Simulation summary

crystal	space group	system	theory	result
Ti2Nb2N3	I4/mmm	-	r2SCAN	DOS within ~0.2 eV of E_F 0.457 states/eV per atom
full-Heusler YPd2Sn	-	at 7.5 GPa	r2SCAN	DOS within ~0.2 eV of E_F 0.465 states/eV per atom; average Fermi velocity 5.355 10⁵ m/s; isotropically averaged Drude plasma energy 4.519 eV; ρ_0λ averaged over transport directions 14.29 10⁻¹⁶ Ω m²